r2SCAN ΔSCF on r2SCAN+rVV10 geometries gives a surface Al atom (bonded to 9 Al, and to N of the adsorbate; 0.1 Å above the adsorbate-free surface's top heavy atom; one of 2 alike) beside the adsorbed product of the step NH3 → NH2* + H* (NH3 dissociates at a bond to H) on clean (111) surface of aluminum (at a coverage of 0.91/nm²) (remark: its lab check passed, but had no case like this; the product may have lower forms) a core-level Al 2p3/2 binding energy (from the Fermi level, calibrated to one measured line) of 73.05 eV, a core-level Al 2p3/2 binding-energy shift (relative to the substrate's own line) of 0.40 eV, an initial-state part of the Al 2p3/2 shift (relative to the substrate's own line) of 0.36 eV and a final-state (screening) part of the Al 2p3/2 shift (relative to the substrate's own line) of 0.04 eV.

PBEsol ΔSCF on r2SCAN+rVV10 geometries gives a surface Al atom (bonded to 4 O, and to N of the adsorbate; 1.6 Å below the adsorbate-free surface's top heavy atom) beside intact adsorbed pyridine on hydroxyl-covered α-Al2O3(0001) bearing 5.1 bridging and 5.1 terminal OH per nm² (at a coverage of 0.73/nm²) (remark: its calibration, in a metal, may not carry over; a bond of the surface opens) a core-level Al 2p3/2 binding energy (from the vacuum level of the adsorbate-free surface, calibrated to one measured line) of 79.86 eV.

HSE06 ΔSCF on r2SCAN+rVV10 geometries predicts that a surface Al atom (bonded to 3 N, and to O of the adsorbate; level with the adsorbate-free surface's top heavy atom) beside intact adsorbed N2O on bare AlN(10-10) surface (at a coverage of 1.08/nm²) (remark: its lab check passed, but had no case like this; its calibration, in a metal, may not carry over) has a core-level Al 2p3/2 binding energy (from the vacuum level of the adsorbate-free surface, calibrated to one measured line) of 78.17 eV.